When the fluorine-on-oxygen substitutional defect in amorphous indium-gallium-zinc oxide (In:Ga:Zn molar ratio of 4:1:1) (O site with Ga–O = 1.82 Å and In–O = 2.11, 2.17 Å before defect formation, E_F = E_CBM, chemical potentials from ½F2 and ½O2) is calculated with hybrid DFT (HSE06) (remark: a learned potential made the glass; not checked against measurements; one site in one model), the energy required to form the defect in charge state +1 is -1.33 eV and the energy required to form the defect in charge state -1 is 1.66 eV. We ran DFT (r2SCAN) on an interstitial O2 molecule in 3:1:2 amorphous In-Ga-Zn oxide (ratio In:Ga:Zn) (at the edge of a void, where it stays an S = 1 O2 molecule at net charge 0, neither O attached to a metal, electron chemical potential at the CBM, O2 gas reservoir) (remark: a learned potential made the glass; not checked against measurements, and a related check on crystals missed; without dispersion; one site in one model; includes a lasting rearrangement of the glass) and found that its energy required to form the defect in charge state -2 is -0.14 eV. We ran DFT (r2SCAN) on self-trapped holes (a peroxide at charge +2) in amorphous In-Ga oxide (In:Ga = 1:5) (on atoms within a few Å of an O site at the top of the valence band, originally bonded to Ga at 1.81 Å, Ga at 1.98 Å, In at 2.07 Å, Fermi level at the conduction band minimum, against the perfect film) (remark: a learned potential made the glass; not checked against measurements, and a related check on crystals missed; one site in one model; the holes would rather be in the valence band) and found that its energy required to form the defect in charge state +2 is 4.02 eV. We ran HISS on O_i in a-In-Ga-Zn-O (In:Ga:Zn = 1:1:4) (at a site where it rests at charge 0 as a peroxide ion, with O bonded to Zn at 2.00 Å, In at 2.23 Å, and O bonded to Zn at 1.97 Å, Zn at 1.98 Å, Fermi level at the conduction band minimum, against ½O2) (remark: a learned potential made the glass; not checked against measurements, and a related check on crystals missed; one site in one model) and found that its energy required to form the defect in charge state 0 is 0.67 eV. When CHCCHC/Ru(10-15) is calculated with rev-vdW-DF2 (remark: this method missed its lab check), the E_form using CH4 gas and H2 gas as references is 3.61 eV. When N on O's site in amorphous In-Ga oxide (In:Ga = 1:1) (at an O site originally bonded to Ga at 1.84 Å, Ga at 1.85 Å, In at 2.18 Å, Fermi level at the conduction band minimum, against ½N2 and ½O2) is calculated with DD-PBE0 (remark: a learned potential made the glass; not checked against measurements, and a related check on crystals missed; a single hole may be bound too weakly; one site in one model), the energy required to form the defect in charge state 0 is 4.70 eV. We ran optB88-vdW//rev-vdW-DF2 on IrF2 adsorbed on Ir(211) with an N precoverage of 3.7 nm⁻² (supercell area of 1.09 nm²) (remark: the same calculation in rev-vdW-DF2 missed its lab check on clean surfaces; an adsorbed state may be short-lived) and found that its formation energy relative to Ir(s), HF(g) and H2(g) is 0.37 eV and its adsorption energy difference from the bare surface (positive if weaker) is 0.31 eV. We ran DFT (r2SCAN) on Cl-doped amorphous In-Zn-O (one Cl_O, In:Zn = 2:1) (O site, d(O–Zn) = 1.96, 2.04 Å and d(O–In) = 2.13, 2.20 Å in the defect-free cell, E_F = E_CBM, chemical potentials from ½Cl2 and ½O2) (remark: a learned potential made the glass; not checked against measurements; one site in one model) and found that its energy required to form the defect in charge state +1 is 1.24 eV. When the N2 interstitial in amorphous Ga2O3 (void-adjacent site where it sits as molecular N2 in charge state 0, neither N bonded to a metal, E_F at the CBM, relative to N2 gas) is calculated with hybrid DFT (HSE06) (remark: a learned potential made the glass; not checked against measurements; without dispersion; one site in one model), the energy required to form the defect in charge state 0 is 0.21 eV. When Ti(N(CH3)2)2NCl adsorbed on N/Ti-terminated TiN(100) is calculated with rev-vdW-DF2 (remark: this method missed its lab check), the E_form (ref. Ti(s), CH4(g), NH3(g), HCl(g), H2(g)) is -1.58 eV. We ran hybrid DFT (HSE06) on the nitrogen-on-oxygen substitutional defect in amorphous indium-gallium-zinc oxide (In:Ga:Zn molar ratio of 1:4:1) (for E_F at the conduction band minimum and ½N2 and ½O2 reservoirs, at the oxygen site formerly bound to gallium at 1.83, 1.87 and 1.97 Å) (remark: a learned potential made the glass; not checked against measurements, and a related check on crystals missed; a single hole may be bound too weakly; one site in one model) and found that its energy required to form the defect in charge state 0 is 4.89 eV. When SiHF/Mo3Si(110) (Si-terminated) is calculated with rev-vdW-DF2 (remark: this method missed its lab check; some starts fell apart, so it may be short-lived), the formation energy E_f with respect to gaseous HF, SiH4 and H2 is -2.03 eV. When an interstitial O2 molecule in 2:1:3 amorphous In-Ga-Zn oxide (ratio In:Ga:Zn) (at a site beside a void where it rests at charge 0 as a triplet O2 molecule, with O bonded to Zn at 2.29 Å, and O bonded to In at 2.55 Å, Fermi level at the conduction band minimum, against O2 gas) is calculated with HISS (remark: a learned potential made the glass; not checked against measurements, and a related check on crystals missed; without dispersion; one site in one model; includes a lasting rearrangement of the glass), the energy required to form the defect in charge state -2 is -0.68 eV. When hafnium–N(CH3)2 fragment on the Hf/N-terminated HfN(100) surface is calculated with r2SCAN+rVV10//rev-vdW-DF2 (remark: the same calculation in rev-vdW-DF2 missed its lab check; the program warned about an electronic state), the ΔE_f [Hf(s), CH4(g), NH3(g), H2(g) reference] is 2.00 eV. We ran r2SCAN+rVV10//rev-vdW-DF2 on adsorbed SiHF on Si-terminated tetragonal MoSi2(112) (remark: the same calculation in rev-vdW-DF2 missed its lab check) and found that its formation energy E_f with respect to gaseous HF, SiH4 and H2 is -1.83 eV. We ran optB88-vdW//rev-vdW-DF2 on Al(C2H5)(acetylacetonate) adsorbed on Al/Ni-terminated NiAl(110) (acac: acetylacetonate) (remark: the same calculation in rev-vdW-DF2 missed its lab check) and found that its ΔE_f [Al(s), CH4(g), H2O(g), H2(g) reference] is 3.17 eV. We ran optB88-vdW//rev-vdW-DF2 on CH2C(O)CHC(CH)O/Mo(111) (remark: the same calculation in rev-vdW-DF2 missed its lab check) and found that its formation energy E_f with respect to gaseous CH4, H2O and H2 is 3.15 eV. When cyclo[CH(SiCl)CHCHCHCH] adsorbed on Ni/Si-terminated NiSi(111) is calculated with rev-vdW-DF2 (remark: this method missed its lab check), the formation energy (gas-phase reference states: HCl, SiH4, CH4, H2) is 3.20 eV. When N on O's site in amorphous In-Ga oxide (In:Ga = 1:2) (at an O site originally bonded to Ga at 1.89 Å, Ga at 2.10 Å, In at 2.21 Å, In at 2.24 Å, Fermi level at the conduction band minimum, against ½N2 and ½O2) is calculated with HISS (remark: a learned potential made the glass; not checked against measurements, and a related check on crystals missed; a single hole may be bound too weakly; one site in one model), the energy required to form the defect in charge state 0 is 4.62 eV. When Al(acac)I adsorbed on Al/Ir-terminated IrAl(110) (acac: acetylacetonate) is calculated with RPBE//rev-vdW-DF2 (remark: the same calculation in rev-vdW-DF2 missed its lab check), the E_form (ref. Al(s), CH4(g), H2O(g), HI(g), H2(g)) is 3.04 eV. We ran r2SCAN+rVV10//rev-vdW-DF2 on Ru(chd) adsorbed on Al-terminated RuAl(100) (chd: 1,3-cyclohexadiene) (remark: the same calculation in rev-vdW-DF2 missed its lab check) and found that its formation energy relative to Ru(s), CH4(g) and H2(g) is 6.26 eV. When CCO/Co(0001) is calculated with rev-vdW-DF2 (remark: this method missed its lab check), the formation energy E_f with respect to gaseous CH4, H2O and H2 is 2.98 eV. We ran rev-vdW-DF2 on CH3CHOH adsorbed on Rh(111) with an Cl precoverage of 6.0 nm⁻² (supercell area of 1.01 nm²) (remark: this method missed its lab check on clean surfaces) and found that its formation energy E_f with respect to gaseous CH4, H2O and H2 is 1.42 eV and its adsorption energy difference from the bare surface (positive if weaker) is 0.13 eV. When an O vacancy near the interface of a HfO2 and SiO2 bilayer on Si(001), HfO2 outermost (0.1 Å into the amorphous HfO2 from interface 2, the first interface of SiO2 with HfO2, at a site bonded to 2 Hf + 1 Si, Fermi level at the VBM of Si, against O2 molecules) is calculated with HISS (remark: one site in one model; the defect moves or rebonds away from this site; includes a wider rearrangement of the stack; not converged with the cell's size; a lower structure may be missing; not checked against measurements), the formation energy of the +2 charge state is 3.55 eV. When cyclo[CCHCCHCH] adsorbed on N-terminated ε-TaN(10-11) is calculated with r2SCAN+rVV10//rev-vdW-DF2 (remark: the same calculation in rev-vdW-DF2 missed its lab check), the E_form using CH4 gas and H2 gas as references is 5.61 eV. When F interstitial in amorphous Ga-Zn-O (Ga:Zn = 1:1) (site of a twofold-coordinated fluoride anion at charge -1, F–Zn distances of 1.87 and 2.02 Å, Fermi energy at the conduction band edge, with respect to ½F2) is calculated with hybrid DFT (HSE06) (remark: a learned potential made the glass; not checked against measurements; one site in one model), the energy required to form the defect in charge state -1 is -4.09 eV. When interstitial-type H defect near the boundary of non-crystalline Al2O3 on non-crystalline InGa3Zn2O8 (distance to interface 2 = 3.0 Å, in a-InGa3Zn2O8, CN(O) = 1 at q = +1, CN(Ga) = 1 and CN(In) = 1 at q = -1, E_F - E_VBM(a-InGa3Zn2O8) = 0, μ referenced to H2 molecules) is calculated with HISS (remark: one site in one model; not converged with the cell's size; not checked against measurements), the formation energy of the -1 charge state is 5.03 eV. We ran HISS on N-doped amorphous Ga-Zn-O (one N_O, Ga:Zn = 1:5) (O site with Ga–O = 1.81 Å and Zn–O = 1.86, 1.92 Å before defect formation, E_F = E_CBM, chemical potentials from ½N2 and ½O2) (remark: a learned potential made the glass; not checked against measurements, and a related check on crystals missed; one site in one model; includes a lasting rearrangement of the glass) and found that its energy required to form the defect in charge state +1 is 5.62 eV. We ran RPBE//rev-vdW-DF2 on Ti(CH3C(CH2)CH3)CpCl2 adsorbed on Al-terminated Al3Ti(110) (remark: the same calculation in rev-vdW-DF2 missed its lab check; some starts fell apart, so it may be short-lived) and found that its ΔE_f [Ti(s), CH4(g), HCl(g), H2(g) reference] is 7.99 eV. We ran DFT (r2SCAN) on O_i in a-In-Ga-Zn-O (In:Ga:Zn = 1:2:1) (at a site where it rests at charge 0 as a peroxide ion, with O bonded to Ga at 1.91 Å, Ga at 2.11 Å, and O bonded to Ga at 1.95 Å, Zn at 2.03 Å, Fermi level at the conduction band minimum, against ½O2) (remark: a learned potential made the glass; not checked against measurements, and a related check on crystals missed; one site in one model) and found that its energy required to form the defect in charge state 0 is 0.62 eV. We ran HISS on substitutional F at the O site in amorphous InGaZnO4 (nearest neighbors of the original O atom: Ga (1.86 Å), In (2.17 Å), Zn (2.18 Å), Zn (2.19 Å), E_F = E_C, vs. ½F2 and ½O2) (remark: a learned potential made the glass; not checked against measurements; one site in one model) and found that its energy required to form the defect in charge state +1 is -0.55 eV and its energy required to form the defect in charge state -1 is 0.10 eV. We ran optB88-vdW//rev-vdW-DF2 on Ta(CH3C(CH2)CH3)I4 adsorbed on the Al-terminated Al3Ta(110) surface (remark: the same calculation in rev-vdW-DF2 missed its lab check) and found that its ΔE_f [Ta(s), CH4(g), HI(g), H2(g) reference] is -2.09 eV.